amorphous GaZnO_x (Ga/Zn = 1/2), O atom (of a hydroxyl; neighbours Zn at 2.00 Å (which has 4 O), Zn at 2.05 Å (4 O), Zn at 2.34 Å (5 O); H at 0.981 Å; 0.98 Å from the defect) at interstitial H (charge +1; as a hydroxyl; nearest metals Zn at 2.3 Å, Zn at 2.4 Å, Ga at 2.6 Å, Zn at 2.7 Å and Zn at 3.1 Å)
functional: HSE06 ΔSCF on r2SCAN geometries
remark: a learned potential made the glass; includes a lasting rearrangement of the glass; without the cell's charged background, about 0.2 eV higher per unit of positive charge
O 1s chemical shift in binding energy, referenced to the average of all O sites in the defect-free film: 1.22 eV

amorphous GaZnO_x (Ga/Zn = 1/1), O atom (of those within 4 Å) whose 1s level changes most at an O vacancy holding one H (charge +1)
functional: r2SCAN ΔSCF
remark: not checked against measurements; a learned potential made the glass; without the cell's charged background, about 0.2 eV higher per unit of positive charge; some sites include a lasting rearrangement of the glass
avg. ΔBE(O 1s) (24 sites, vs. mean O BE of the defect-free film): 0.29 eV
O 1s BE shift vs. the defect-free film's O mean (lowest of 24 sites): -0.54 eV
O 1s core-level binding energy shift relative to the O average in the defect-free film (maximum over 24 sites): 0.89 eV
ΔBE(O 1s) vs. the defect-free film's O mean, avg. of the 9 sites bonded to 2 Ga + 1 Zn: 0.28 eV
ΔBE(O 1s) vs. the defect-free film's O mean, avg. of the 6 sites bonded to 2 Ga + 2 Zn: 0.42 eV
mean O 1s binding energy of the 4 sites bound to 3 Ga minus that of all O atoms in the defect-free film: 0.50 eV